When BaMnNiP2 in No. 119 (shear strain of +4.5% between the [001] and [100] directions) is calculated with DFT-r2SCAN, the mean distance to the nearest neighbour is 2.421 Å, the shortest distance from Ba to its first shell of neighbours is 3.263 Å and the longest distance from Ba to its first shell of neighbours is 3.772 Å. We ran DFT-r2SCAN on Mg2OSc6 in No. 225 (ε_biax = -3.6% in the (001) plane, all other strains zero) and found that its mean distance to the nearest neighbour is 2.393 Å, its shortest distance from Mg to its first shell of neighbours is 3.101 Å and its longest distance from Mg to its first shell of neighbours is 3.159 Å. When BaCo2Si in No. 194 (ε_biax = -3.6% in the (0001) plane, all other strains zero) is calculated with DFT-PBEsol, the mean distance to the nearest neighbour is 2.465 Å, the shortest distance from Co to its first shell of neighbours is 2.263 Å and the longest distance from Co to its first shell of neighbours is 2.326 Å. We ran DFT-r2SCAN on Nb2V3Mo in R-3m (on the lattice of Nb2Cr3Mo) and found that its mean distance to the nearest neighbour is 2.628 Å and its mean distance from the V site to its 6 nearest neighbours is 2.489 Å. When Cd3STe2 in No. 1 (cell parameters taken from Hg3STe2) is calculated with DFT-PBEsol, the mean distance to the nearest neighbour is 2.659 Å. When ORb2 in No. 62 (cell parameters taken from K2O) is calculated with DFT-PBEsol, the mean distance to the nearest neighbour is 2.673 Å and the mean distance from the Rb site to its first shell of neighbours is 2.747 Å. We ran DFT-r2SCAN on In8P7Sb in No. 115 (cell parameters taken from In8As7Sb) and found that its mean distance to the nearest neighbour is 2.647 Å and its mean distance from the P site to its 4 nearest neighbours is 2.649 Å. We ran DFT-PBEsol on BC2Sc2 in No. 139 (ε_biax = +1.5% in the (001) plane, all other strains zero) and found that its mean distance to the nearest neighbour is 1.773 Å, its shortest distance from C to its first shell of neighbours is 1.484 Å and its longest distance from C to its first shell of neighbours is 1.484 Å.